First-principles data

We ran transition-state theory on rev-vdW-DF2//r2SCAN+rVV10 on butyl(dimethylamino)dimethylsilane adsorbed on non-crystalline Al2O3 with 7.2 surface OH groups per square nanometer (2.22 nm² slab cell, gas phase at 10 Pa) (remark: not checked against measurements; one patch of a glass that a learned potential made; the slab has a lower form) and found that its common logarithm of the fraction of sites occupied by the intact molecule at equilibrium at 250 °C, disregarding reactions is -6.2.
When SiHCl3(ads) on NiSi2(111) with Si termination is calculated with rev-vdW-DF2, the length of the Cl–Si bond in the adsorbed state is 2.05 Å and the length of the Si–H bond in the adsorbed state is 1.48 Å.
We ran r2SCAN meta-GGA on H interstitial in an Pt(111)/amorphous HfO2/Pt(111) stack (8.9 Å from the electrode's outermost atomic layer at interface 1, in the amorphous HfO2, 9.9×10¹³ cm⁻²) (remark: one site in one model; includes a wider rearrangement of the stack; only one void was searched; not checked against measurements) and found that its formation energy at the metal gate Fermi level, chemical potential from H2 molecules is -0.69 eV.
We ran HSE06-D3(BJ)//r2SCAN+rVV10 on the etch step (*NH)SiF3 + HF(g) + H2O(g) → *NH2 + H2O(g) + SiF4(g) (HF breaking the last Si-N back bond, with H2O as the proton's relay) on single-silanol-terminated (101) surface of α-cristobalite SiO2 with a hydroxyl density of 4.9 nm⁻² (lateral cell size: 1.63 nm²) (remark: r2SCAN+rVV10 missed its lab check on barriers; a lower path may exist) and found that its activation energy from the adsorbed state is 0.95 eV, its barrier height relative to the separated reactants is -0.33 eV, its activation energy E_a of the reverse reaction from an intermediate is 1.06 eV and its overall energy barrier (largest increase from any state to a subsequent one, including desorption) is 0.95 eV.
When the gas-phase reaction Al(CH3CH(CH3)O)(CH3)2 + cyclo[CH2SiH2CH2SiH2] → Al(CH2SiH2CH2SiH2OCH(CH3)2)(CH3)2 (second reactant: a molecular model of a carbosilane ring of two Si; surface modeled: a low-k organosilicate) is calculated with ωB97X-D3(BJ) (remark: the new group bends back onto the metal, which a surface may not allow; the bond is only partly broken in the product), the net atomic charge of Al in the product from Hirshfeld population analysis is 0.43 e and the Hirshfeld charge of the reaction-site Si atom in the product is 0.41 e.
We ran PBEsol ΔSCF on r2SCAN+rVV10 geometries on a C atom (in C3H5O2; bonded to 2 O and C) of reacted EtCOOH (split into C3H5O2 (on Zr) and H (on O)) on OH-terminated m-ZrO2(-111) (4.5 bridging OH nm⁻²) (θ = 0.75 nm⁻²) (remark: not checked against measurements; other products may be lower; less sure, as electrons probably drifted into a level that the hole pulls down) and found that its core-level C 1s binding-energy shift (relative to C bonded to 2 O and C in gaseous EtCOOH) is -1.85 eV.
When CoSi2 in Fm-3m (fluorite-type structure, in tension along [100], other stresses relaxed) is calculated with RPBE (remark: past the first instability in r2SCAN), the σ_true at 15% tensile strain is 12.9 GPa, the σ_true at 17.5% tensile strain is 14.6 GPa, the σ_true at 20% tensile strain is 16.6 GPa, the σ_true at 22.5% tensile strain is 19.1 GPa, the σ_true at 25% tensile strain is 21.5 GPa and the σ_true at 27.5% tensile strain is 23.8 GPa.
When the gas-phase dissociation PtHMe3⁺ → PtMe3⁺ + H is calculated with ωB97M-V//ωB97X-D3(BJ) (remark: not checked against measurements), the dissociation energy at 0 K is 1.13 eV.
When a nitrogen dopant on an oxygen site in normal spinel magnesium aluminate is calculated with r2SCAN with HSE06 band edges (remark: the carriers may be the host's own; a charge may not be stable; this method missed its lab check), the upper limit of the stable charge-state range is 4 e.
When a surface Hf atom (bonded to 6 O, and to N of the adsorbate; 0.9 Å below the adsorbate-free surface's top heavy atom) beside reacted SiMe2(NMe2)2 (split into C4H12NSi (on Hf and O) and C2H6N (on Hf)) on bare (-111) surface of monoclinic HfO2 (θ = 0.76 nm⁻²) is calculated with r2SCAN ΔSCF on r2SCAN+rVV10 geometries (remark: its lab check passed, but had no case like this; other products may be lower; less sure for a transition metal in a compound), the E_B(Hf 4f7/2) − E_B(substrate Hf 4f7/2) is 0.27 eV, the Hf 4f7/2 initial-state shift vs. the substrate line is 0.27 eV and the Hf 4f7/2 XPS shift due to final-state effects, measured from the substrate's own peak is 0.00 eV.
We ran B3LYP-D4/C-PCM with no outer waters on [Co(C5H5N)(H2O)5]2+ in water (octahedral, quartet, ligand bound by 1 ring N; ligand, in any protonation state: pyridine) and found that its Co–N(ring) bond length is 2.108 Å, its d_min(Co–OH2) is 2.132 Å and its longest Co–water bond distance is 2.148 Å.
When the reaction CH3N(CH2)CH2CN(CH3)CH3* → CH3N(CH)CH2CN(CH3)CH3* + H* on Co(0001) is calculated with r2SCAN+rVV10//rev-vdW-DF2 (remark: not checked against measurements), the ΔE_rxn (species adsorbed separately) is -0.11 eV.
When the electron-induced heterolytic dissociation GaCl2(PH3) → GaCl2⁻ + PH3⁺ in the gas phase is calculated with CCSD(T)//ωB97X-D3(BJ) (remark: not checked against measurements), the minimum energy thermochemically required for the reaction at 0 K is 7.15 eV.
We ran DFT-LDA on polar Pca2₁ ZrO2 containing La on 6.25% of cation sites together with compensating O-site vacancies on 1.56% of O sites (fully relaxed, one Zr30La2O63 SQS, lowest unconstrained polarization switching pathway found for 32 f.u.) (remark: not checked against measurements) and found that its transition-state energy for polarization switching, relative to the initial polar state is 25.3 meV per formula unit.
We ran RPBE//r2SCAN+rVV10 on the removal of one surface atom as RuO4(g) on ruthenium (0001) surface, bare before adsorption, with 11.9 × 10¹⁴ O atoms/cm² adsorbed (in-plane supercell area: 0.76 nm2) (remark: not checked against measurements; an upper bound) and found that its lowest-energy removal cost among the sites examined, any ligands taken off the surface is 4.91 eV.
We ran harmonic transition-state theory on optB88-vdW//rev-vdW-DF2 on hydrogen abstraction from CH3CH2OH* by iPr-amd* yielding CH3CH2O* and HiPr-amd* on the (111) surface of copper (HiPr-amd: N,N'-diisopropylacetamidine, iPr-amd: N,N'-diisopropylacetamidinate) (remark: the same calculation in rev-vdW-DF2 missed its lab check on barriers) and found that its log10 of the forward rate constant in site⁻¹ s⁻¹ at 200 °C and unit coverages is 11.4, its log10 of the forward rate constant in site⁻¹ s⁻¹ at 300 °C and unit coverages is 11.3, its log10 of the forward rate constant in site⁻¹ s⁻¹ at 400 °C and unit coverages is 11.2 and its log₁₀(k_−1/s⁻¹), reverse step, per site with θ = 1 for each reacting adsorbate, T = 300 °C is 9.4.
We ran CCSD(T)//PBE0-D3(BJ) on the gas-phase reaction TaF5(NHMe2) → TaF5 + HNMe2 (remark: not checked against measurements) and found that its enthalpy of bond dissociation at 298 K is 153.6 kJ/mol.
We ran B3LYP-D4/C-PCM with no outer waters on aqueous [Au(CH4N2S)(H2O)]⁺ (linear, singlet, ligand bound by 1 S; ligand, in any protonation state: thiourea) and found that its length of the O–H bond to the most positive H atom is 0.974 Å, its zero-point energy (ZPE) is 229.2 kJ/mol and its number of atoms directly bonded to the gold atom is 2.
When an yttrium dopant on a carbon site in 4H-silicon carbide (4H phase, Y displaced from the quasi-cubic C site on relaxation, +2 charge state with 1 unpaired spin) is calculated with HSE06 (partly with r2SCAN force constants) + T-matrix (remark: not checked against measurements; the defect's scattering is probably a little low; a weak resonance can come from the cell's size; leaves out scattering by the defect's spin or reorientation; from a small supercell, whose images affect the defect strongly), the phonon frequency at the scattering resonance is 2.7 THz.
We ran r2SCAN on r2SCAN+rVV10 geometries on a vacuum-separated HfO2 (101) slab containing 6 cation planes and constructed from the tetragonal structure (space group P42/nmc) (indexed on a 3.6 × 3.6 × 5.2 Å cell, bare, doped with 1 Zr for Hf per 45 Å² cell, dopants in the outermost cation layer) (remark: the same calculation in r2SCAN+rVV10 missed its lab check; the doped film is only metastable; the doped film is only metastable with the dopants in the middle) and found that its segregation energy from the film's middle (negative if favorable) is -0.123 eV per Zr.
We ran rev-vdW-DF2 on the reaction Al(acac)* → Al* + acac* on Al/Sc-terminated Al3Sc(111) (acac: acetylacetonate) (remark: this method missed its lab check; DFT didn't follow the whole path) and found that its E_TS − E_IS, with the adsorbed reactant as initial state is 0.76 eV.
We ran HSE06-D3(BJ)//r2SCAN+rVV10 on the reaction GaH(g) → GaH* (adsorption of a growth species) on H-covered GaN(0001) surface with (2×2) periodicity and N adatoms (1.05 nm² simulation cell) (remark: not checked against measurements; a bond of the slab itself opens) and found that its E_ads (negative for exothermic adsorption) is -2.62 eV.
We ran HSE06 on r2SCAN geometries on a Zn atom (bonded to 4 O; 3.03 Å from the defect) at interstitial H (charge -1; as H on metal; nearest metals In at 2.0 Å, In at 2.0 Å, In at 2.3 Å, Zn at 3.0 Å and Zn at 3.0 Å) in amorphous In-Ga-Zn oxide (In:Ga:Zn = 4:2:3) (remark: such values missed their lab check; a learned potential made the glass; usually not the lowest form at this charge; includes a lasting rearrangement of the glass) and found that its ⁶⁷Zn quadrupolar coupling constant C_Q is 27.5 MHz.
When dissociation of adsorbed SiCl2F2 into SiClF2* and Cl* on Si-terminated NbSi2(10-12) is calculated with rev-vdW-DF2, the breaking Si-Cl bond distance at the TS is 2.15 Å, the rigid-slab imaginary frequency at the first-order saddle point, given as a positive number is 74 cm-1, the net QTAIM charge on the adsorbate in the transition state is -0.27 e and the ΔE_ZPE‡ for the forward reaction is -0.02 eV.
We ran r2SCAN meta-GGA on an O atom (bonded to 4 Zn; to 5 Zn without the defect; 2.78 Å from the defect) at interstitial H (charge -1; as a hydroxyl; nearest metals Ga at 2.4 Å, Zn at 2.5 Å, Ga at 2.7 Å, In at 2.9 Å and Zn at 3.0 Å) in reduced-density amorphous InGaZnO4 (ρ = 5.53 g cm⁻³) (remark: such values missed their lab check; a learned potential made the glass; metals trap two of the electrons, and in HSE06 such forms are almost never as stable as charge +1; includes a lasting rearrangement of the glass) and found that its C_Q (e²qQ/h) of ¹⁷O is -2.78 MHz and its electric field gradient asymmetry parameter is 0.38.
We ran transition-state theory on r2SCAN+rVV10 on the reaction SiH3(NSi2H6) → SiH2(NSi2H6)* + H* at a full inhibitor layer of aniline (bound by aniline → C6H6N* + ½ H2; 2.0 per nm²) on clean (110) surface of tungsten (1.48 nm² slab cell, gas phase at 10 Pa) (remark: not checked against measurements; from a constrained structure, not a true saddle; with estimated vibrations) and found that its log10 of the reaction probability per surface collision at 250 °C is 0.0.
We ran LAK on r2SCAN geometries on the nearest metal to an H on metal at interstitial H (charge -1) in In-Ga-Zn oxide (amorphous, 1:3:2 metal atomic ratio) (remark: such values missed their lab check; a learned potential made the glass; some sites include a lasting rearrangement of the glass; most sites probably have a lower form) and found that its mean abs(C_Q) of ⁷¹Ga for 6 sites with Ga as that atom is 23.1 MHz, its ⁷¹Ga nuclear quadrupole coupling constant C_Q (smallest absolute value, 6 sites with Ga in that position) is 15.4 MHz, its ⁷¹Ga nuclear quadrupole coupling constant C_Q (largest absolute value, 6 sites with Ga in that position) is 40.1 MHz, its site-to-site variation (1σ) in the magnitude of the ⁷¹Ga nuclear quadrupole coupling constant C_Q among 6 gallium sites is 9.2 MHz, its size of the quadrupole coupling C_Q of ⁷¹Ga (mean over the 3 sites where it's bonded to 3 O and 1 H) is 19.2 MHz and its size of the quadrupole coupling C_Q of ⁷¹Ga (mean over the 3 sites where it's bonded to 4 O and 1 H) is 27.0 MHz.
We ran PBE0-D3(BJ)//ωB97X-D3(BJ) on the polar dissociation of an isolated SnCl(OH)3 molecule to Sn(OH)3⁺ and Cl⁻ by electron impact (remark: not checked against measurements) and found that its minimum energy thermochemically required for the reaction at 0 K is 8.22 eV.
We ran scalar-relativistic PBE0 on an isolated neutral F–Ru atom pair (lowest-energy electronic solution found, classical scattering integral over the repulsive part of the pair potential, energy as E_CM) (remark: not checked against measurements) and found that its diffusion cross section at 100 eV is 2.71 Å², its diffusion cross section at 300 eV is 1.64 Å², its diffusion cross section at 1000 eV is 0.860 Å² and its diffusion cross section at 3000 eV is 0.398 Å².
When TaCp(NH)(CO) adsorbed on N-terminated ε-TaN(10-11) is calculated with RPBE//rev-vdW-DF2 (remark: the same calculation in rev-vdW-DF2 missed its lab check), the formation energy (reference states: Ta(s), CH4(g), H2O(g), NH3(g), H2(g)) is 5.19 eV.
We ran B3LYP-D4/C-PCM on the second intermediate in the aqueous oxidation of the Ge-Si bond of Ge(SiH3)2(OH)-SiH3 (a cluster model of SiGe) by HO2⁻ (3 further explicit waters, etchant at 1 mol/L, multistep oxidation; at this point: with the bond broken and nothing in its place) and found that its Ge–Si distance to the leaving group is 4.346 Å.
We ran HSE06 hybrid DFT on a platinum dopant on a silicon site in ordered Ge0.25Si0.75 in P-4m2 (at the 1c position of the ordered alloy, a site surrounded by 4 Si at 2.36 Å on average, with chemical potentials set to their elemental values) (remark: a hybrid suits this metal reservoir poorly; not checked against measurements) and found that its defect formation energy at mid-gap is 0.35 eV, its thermodynamically stable charge state at E_F = E_VBM + E_g/2 is 0.00 e, its formation energy at the VBM for charge state +1 is 0.14 eV, its formation energy at the VBM for charge state 0 is 0.35 eV and its formation energy at the VBM for charge state -1 is 1.03 eV.